With HSE, we obtain for the (100) surface of Mg5Sb (Cmmm) (6.6 Å film) a DOS within ~0.2 eV of EF of 0.378 states/eV per atom.

Calculations on Pb5S3Se2 (#139) with MACE-MPA-0 (machine-learned potential) yield a volume per atom of 28.5 A^3/atom.

With r²SCAN, we obtain for a (100) slab of TiTa8 (#139) (4.9 Å film) an average nearest-neighbor distance ⟨dNN⟩ of 2.725 Å, a slab thickness d between the centres of the outermost atoms of 2.848 Å and a minimum interatomic distance of 2.715 Å.

Calculations on a neutral Al vacancy (site 4 of 4) in In2Al4P5Sb (P3m1) (36-atom cell, from the pure elements) with r2SCAN+D4 (remark: doubtful: it includes the strain energy of another functional's geometry) yield a ΔEf of 4.71 eV.

Calculations on a neutral vacant Sn site (VSn) in AgGa6Sn (#123) (32-atom cell) with AM05 yield a DOS within ~0.4 eV of EF of 0.392 states/eV per atom.

Calculations on a (001) slab of TaPt2 (#139) (4.2 Å film) with HSEsol (remark: doubtful) yield a WF of 5.51 eV.

With vdW-DF2, we obtain for a neutral vacant Si site (VSi) (site 3 of 3) in Ge3Si (#143) (72-atom cell, Ge-rich) (remark: doubtful: it includes the strain energy of another functional's geometry) a ΔEf of 1.19 eV.

Calculations on a (10-10) slab of Mn2Ga2Si (#164) (10.4 Å film) with r2SCAN+rVV10 yield a DOS within ~0.2 eV of EF of 0.486 states/eV per atom, a spin polarisation in the vicinity of the Fermi level of -24.82 % and a maximum spin magnetic moment on a single atom of 3.686 μB.

With r²SCAN, we obtain for CaIn2S4 (I422) an enthalpy of formation of -1.15 eV atom⁻¹.

Calculations on Fe substituting for Cu in Mg5CuO6 (C2/m) (1 in 4) with r²SCAN yield an a of 5.213 Å, a b-axis lattice constant of 8.863 Å, a cell length c of 5.214 Å, a ⟨d⟩ from the doped site to its 4 NNs of 2.060 Å and a relative change in mean atomic volume of 0.234 %.

Calculations on a film with its surfaces parallel to the (100) planes of HfTiC2 (about 10 Å thick ({110} on the underlying cubic axes), with Nb for the outermost Ti) with r²SCAN yield a calculated band gap Eg of 0.00 eV.

Calculations on Cu substituting for Ag in SrAg2GaGe (I4mm) (1 in 10) with HSE (remark: doubtful: it includes the strain energy of another functional's geometry) yield a ΔE_sub of 0.04 eV.

Calculations on CoNiCu2 (#156) with GGA-PBEsol yield an a of 2.476 Å and a cell length c of 16.30 Å.

Calculations on Hg2Zn2S3Se (#8) with r²SCAN yield an enthalpy of formation of -0.57 eV atom⁻¹.

With r²SCAN, we obtain for a (001) slab of strontium monofluorophosphate (#14) (6.9 Å film) a calculated smallest direct gap of 5.789 eV.

With GGA-PBEsol, we obtain for Bi at the Pb position (BiPb) (next to 6 Te) in Pb3Sn3SeTe5 (#10) (1 in 6) a ΔE_sub of 0.82 eV.

With GGA-PBEsol, we obtain for Pd at the Ge position (PdGe) in dinickel germanide (#194) (1 in 12) an a of 3.987 Å, a cell length c of 5.005 Å, a ⟨d⟩ from the doped site to its 11 NNs of 2.568 Å and a relative change in mean atomic volume of 0.566 %.

Calculations on a neutral vacant Te site (Va_{Te}) (site 2 of 8) in W2MoVTe8 (#156) (36-atom cell) with rVV10 yield a total magnetization of the cell of 4.999 μB and a maximum spin magnetic moment on a single atom of 1.752 μB.

Calculations on a neutral native Nb interstitial (Nb_{i}) in LaNbSi3 (#194) (30-atom cell, from the pure elements) with PET-OMAD-S (machine-learned potential) yield a ΔEf of 3.47 eV.

Calculations on Pt2AuZn6 (C2/m) with BEEF-vdW yield a DOS within ~0.2 eV of EF of 0.266 states/eV per atom.

With HSE12, we obtain for SmRhO3 (Pnma) a maximum spin magnetic moment on a single atom of 4.880 μB.

Calculations on Li at the Ni position (LiNi) in ZrNi2Si2 (#139) (1 in 10) with r2SCAN+rVV10 yield a ΔE_sub of 0.94 eV.

Calculations on Ge substituting for P (next to 2 Cu and 2 Si) in CuSi2P3 (Cm) (1 in 15) with r²SCAN yield a calculated largest Eg near the Fermi energy of 0.287 eV and a calculated energy gap between occupied and unoccupied states of 0.000 eV.

Calculations on Cs2LiCrBr6 (#164) with SevenNet-0 (machine-learned potential) yield a stiffness matrix element C44 of 1.84 GPa, a VRH Poisson's ratio of 0.339, a longitudinal wave speed cL in a polycrystal of 2.034 km s⁻¹, an isotropic aggregate VS of 1.003 km s⁻¹ and a Debye temperature (elastic) of 103.9 K.